rev-vdW-DF2 predicts that atomic O adsorbed on Ru(0001) precovered with 1.3 dmbd per nm² (1.59 nm² cell, dmbd: 2,3-dimethylbutadiene) has a nearest surface Ru distance from adsorbate O of 2.00 Å.